First-principles data

1. ferroelectric orthorhombic HfO₂, Ta–La defect pair (Ta_{Hf}–La_{Hf}): r2SCAN metastable (-/2-) thermodynamic transition level above the valence band edge 4.47 eV, metastable (2-/3-) thermodynamic transition level above the valence band edge 4.38 eV
2. monoclinic ZrO₂, Y–Sr defect pair (Y_{Zr}–Sr_{Zr}): r2SCAN (remark: the host may rearrange around Sr_Zr–Y_Zr(-1)) metastable (-/2-) thermodynamic transition level above the valence band edge 1.25 eV